DFT results

[PW91] PdPt3 in Pm-3m: calculated bandgap = 0.00 eV
[PBE] Cd3SSe2 in No. 8: calculated bandgap = 0.73 eV